According to r2SCAN + harmonic transition-state theory, a Si dangling bond (backed by three O) near the interface of SiO2 on Si(110) (4.3 Å into the amorphous SiO2 from interface 2, total charge 0, reaction: Si-H + HCl → Si-Cl + H2) (remark: one path at one site in one model; only H's modes are counted; no tunnelling; not checked against measurements) has a deuterium kinetic isotope effect (kH/kD) for the backward reaction at 125 °C of 1.8 and a deuterium kinetic isotope effect (kH/kD) for the backward reaction at 400 °C of 1.9.